Computed values

Q: What does r²SCAN+U give for BiMg₂FeO₆ (space group R3)?
A: The isochoric specific heat capacity (298 K) is 0.467 kJ/(kg K).

Task: estimate the r²SCAN+rVV10 result for RhSbSe₄ (space group C2/m).
Answer: isochoric specific heat capacity (298 K) 0.262 kJ/(kg K)